Simulation summary

According to DFT-r2SCAN, the (110) surface of FeCuAl (P4/nmm, No. 129) has a surface formation energy of 1.7 J/m^2.
At the DFT-r2SCAN level, the (221) surface of B20 iron monosilicide (spin polarization neglected) (remark: may be polar) shows a surface formation energy of 2.9 J/m^2.
At the DFT-r2SCAN level, the (11-20) surface of Li4Pd3Ga (R3m, No. 160) shows a surface formation energy of 1.0 J/m^2.
According to DFT-r2SCAN, the (411) surface of Ca2ScGaO5 (Ima2) (remark: may be polar) has a surface formation energy of 1.4 J/m^2.
At the r2SCAN+rVV10 level, the (100) surface of Sb(TeO3)Cl (Pnma, No. 62) shows a surface formation energy of 0.3 J/m^2.
At the DFT-r2SCAN level, the (02-21) surface of HfZr3C2 (R-3m) shows a surface formation energy of 2.3 J/m^2.
According to DFT-r2SCAN, the (100) surface of B2 PdCu (Pm-3m) has a surface formation energy of 1.9 J/m^2.
According to DFT-r2SCAN, the (111) surface of ScZrAu4 (P4/mmm) has a surface formation energy of 1.4 J/m^2.